Computed values

When a surface Ru atom (bonded to 9 Ru, and to N of the adsorbate; 1.1 Å below the adsorbate-free surface's top heavy atom) beside reacted SiH2(NMe2)2 (split into C4H12N2Si (on O and Ru) and 2 × H (on Ru)) on O-precovered Ru(0001) (0.25 ML, hcp sites, 2×2) (adsorbed at a surface density of 0.99 × 10¹⁴ per cm²) is calculated with r2SCAN+rVV10 (remark: other products may be lower), the minimum bond distance r_min(Ru–Ru) is 2.57 angstrom, the largest bond length d(Ru–Ru) is 2.80 angstrom and the Ru(surface)-N(adsorbate) bond distance is 2.24 angstrom.